formula; symmetry; system; method; remark; result
IrMoWTi; F-43m; -; r²SCAN; -; atomic volume 15.2 Å^3/atom
Ga2AlPAs2; I-4m2; ε_[100] = +2%, uniaxial; GGA-PBEsol; -; "E(ε) − E(0) 3.096 meV per atom; stress along the uniaxial loading direction (positive for tension) 2.246 GPa"
Nb3MoRu2; Cmmm; -; MS0; -; density of states within about 0.2 eV of the Fermi energy 0.674 states/eV per atom
HgCa2NSb; P4/mmm; -; vdW-DF3-opt2; -; density of states within about 0.2 eV of the Fermi energy 0.296 states/eV per atom
CuRu3Ti4; Pmmm; -; GGA-PBEsol; -; formation enthalpy -0.57 eV atom⁻¹
RhPdAg4; Pmmm; -; BLYP; doubtful: it includes the strain energy of another functional's geometry; formation enthalpy 0.19 eV atom⁻¹
WAg; P4/nmm; -; MS1; -; formation enthalpy 0.46 eV atom⁻¹
FeTi4; I4/m; at 6 gigapascals; MACE-MPA-0 (machine-learned potential); without LO-TO splitting; top zone-centre optical mode 250 1/cm
SnSi2; I41/amd; biaxially strained by -0.8% in the (110) plane; r²SCAN; -; calculated E_gap 0.16 eV
Ti2SiN; R-3m; -; PET-OMAD-S (machine-learned potential); without LO-TO splitting; top zone-centre optical mode 606 1/cm
CeSnO4; P4/mmm; -3% biaxial strain in the (001) plane; HSE; without LO-TO splitting; top zone-centre optical mode 662 1/cm
PdPtBr6; R-3; -; PET-MAD-S 1.6 (machine-learned potential); -; "second-order elastic constant C44 14.55 GPa; ν_H 0.322; polycrystalline longitudinal elastic wave velocity v_l 3.020 km s⁻¹; v_t (polycrystal) 1.546 km s⁻¹; θ_D^el 175.2 K"